Calculated properties

1. AgGaTe₂ (010) surface (space group P2₁/c), film thickness 12.2 Å: HSE electron affinity 3.81 eV
2. Y₄Fe₄InGa (space group C2/m): HSE calculated band gap 0.00 eV
3. Zn₅S₄Se (100) surface (space group I4̄m2), film thickness 5.7 Å: r²SCAN electron affinity 3.40 eV
4. AuCu2Zn, (100) film, about 8 Å thick, with Pd for the outermost Au: GGA-PBEsol work function 4.66 eV
5. Bi₂InSbTe₆, (010)-oriented slab, ~10 Å thick, indexed on the ordered crystal's axes, outermost Sb replaced by V: HSE calculated band gap 0.00 eV
6. Gd2Ti2O7 (space group Fd-3m), P substituting for O (next to 4 Gd), 1 in 28: GGA-PBEsol substitution energy 9.39 eV
7. MgZr₂Ir₃ (space group P4/mmm), ruthenium on the iridium site (next to 6 Ir, 4 Mg and 4 Zr), substituted fraction x = 1/12: HSE substitution energy 0.21 eV
8. PtNb2Se6 (space group C2/m), neutral O interstitial, 27-atom cell, from the pure elements: rMS-RPBEl (remark: doubtful: it includes the strain energy of another functional's geometry) formation energy -0.08 eV
9. Ge₂SbAsF₁₀ (space group P1): DFT-LDA (remark: doubtful: it includes the strain energy of another functional's geometry) formation energy -2.29 eV per atom
10. LaRhNiAl₂ (space group Cmme): BLYP density of states within about 0.4 eV of the Fermi level 0.656 states/eV per atom
11. Zn₃In, (001)-oriented slab, approximately 8 Å thick: HSE work function 4.33 eV
12. La2CoPtO6 (space group P21/c), (010) surface, 11.6 Å film: GGA-PBEsol largest spin moment on one atom 2.518 μB
13. TiNb₂Ge₆ (space group C222): r²SCAN formation energy -0.36 eV per atom
14. W₃MoO₈ (space group Cm), neutral tungsten-site vacancy (site 3 of 3), 36 atoms/cell: MS-PBEl density of states within about 0.4 eV of the Fermi level 0.142 states/eV per atom
15. YCuPb (101̄0) surface (space group P6₃mc), film thickness 3.9 Å: HSE03 calculated band gap 0.00 eV
16. Zr₃TaWC₅ (space group Cm), neutral zirconium-site vacancy (site 2 of 3), pure-element reservoirs, 30-atom supercell: HSE (remark: doubtful: it includes the strain energy of another functional's geometry) formation energy 9.61 eV